DFT results

At the optB86b-vdW level, the O5Ta2 (010) surface (space group Pmmn) (t_film = 13.1 Å) shows an electron affinity of 4.79 eV. As measured, O5Ta2 (phase not stated) has an electron affinity of 3.3 eV.
According to r2SCAN+rVV10, the CdPbSeTe (11-20) surface (space group R3m) (t_film = 4.3 Å) has an electron affinity of 3.44 eV.
At the HSE06@PBE level, a sheet of InGaS2 (space group P63mc) (3 layers) (remark: doubtful) shows an electron affinity of 4.81 eV.
At the DFT-PBEsol level, the (11-20) surface of MgZnO2 (space group R3m) (4.9 Å film) shows an electron affinity of 3.06 eV.
At the DFT-PBE level, a nanosheet of STeW (space group C2/m) (1L) shows an electron affinity of 3.34 eV.
According to HSE06@PBE, the N2NaTa (11-20) surface (space group R-3m) (t_film = 6.2 Å) has an electron affinity of 1.94 eV.
According to r2SCAN+D3(BJ), a nanosheet of 2H-I2Pb (3 layers thick) has an electron affinity of 3.75 eV.
At the DFT (LDA) level, a nanosheet of AlGaSe2 (remark: doubtful) shows an electron affinity of 3.91 eV.
At the DFT-PBE level, the zinc-blende GeSi (110) surface (space group F-43m) (d_slab = 4.0 Å, hydrogen termination) shows an electron affinity of 2.88 eV.
At the revPBE+D3(BJ) level, a nanosheet of CaCdH4O4 (space group P2/m) (3 layers thick) shows an electron affinity of 1.60 eV.
At the LAK level, the As2GaIn (100) surface (space group Pmn21) (t_film = 4.2 Å) shows an electron affinity of 3.50 eV.
According to HSEsol, the MgS3Zn2 (11-20) surface (space group R3m) (t_film = 3.8 Å) has an electron affinity of 2.85 eV.
At the DFT-HSE06 level, the Al4As5Ga (100) surface (space group I-4) (t_film = 13.5 Å) shows an electron affinity of 4.20 eV.
According to optB88-vdW, a nanosheet of HfS2Se2Zr (space group Cm) (1L) has an electron affinity of 5.30 eV.
According to r2SCAN+D3(BJ), a nanosheet of S3TeW2 (space group Pmc21) (2 layers thick) (remark: doubtful) has an electron affinity of 3.30 eV.
According to r2SCAN+D4, the chalcopyrite AgGaS2 (110) surface (t_film = 10.0 Å) has an electron affinity of 4.07 eV.
At the DFT-PBEsol level, the Al2AsIn2N3 (010) surface (space group Cm) (t_film = 7.0 Å) shows an electron affinity of 4.33 eV.
At the DFT-PBE level, the AsGaInP (11-20) surface (space group R3m) (t_film = 8.3 Å) shows an electron affinity of 3.92 eV.
According to HSEsol, a nanosheet of GaNaO2 (remark: doubtful) has an electron affinity of 0.96 eV.
According to HSEsol, the N2SiZn (11-20) surface (space group P3m1) (t_film = 9.1 Å) has an electron affinity of 3.59 eV.
At the HSE06@PBE level, a (010) film of Hg2ZnTe3 (about 13 Å thick ({110} on the underlying cubic axes), with S for the outermost Te) shows an electron affinity of 4.49 eV.
According to PBE0@PBE, the Al2GaSb3 (11-20) surface (space group P3m1) (t_film = 4.4 Å) has an electron affinity of 3.15 eV.
According to revTPSS, the neutral V_Te defect (next to 1 Bi and 2 Sc) in a sheet of BiScSeTe2 (20 atoms per supercell) (remark: doubtful) has an electron affinity of 4.69 eV.
According to RPBE+D3, a neutral Cd vacancy in a sheet of CdBiO2Cl (20-atom cell) (remark: doubtful) has an electron affinity of 5.47 eV.